DFT results

With r²SCAN molecular dynamics, we obtain for the recoil ejection of F from the surface of p(2×2)-reconstructed Si(100) slab (initially adsorbate-free, tilted dimers) with F added at a surface density of 3.4 nm⁻² (outermost F atom with 1 F-Si bond to the surface, 6.846 eV recoil along the outward surface normal, 1.18 nm² cell, 0 K, single trajectory) a greatest force pulling the F back of 4.05 eV/Å, a rise of the F at the greatest force of 0.45 Å, an angle of its flight from the normal (as the F comes clear) of 16 degrees, a kinetic energy of its lateral motion (as the F comes clear) of 0.06 eV, a kinetic energy of the slab (as the F comes clear) of 0.32 eV and a largest displacement in the slab (as the F comes clear) of 0.51 Å.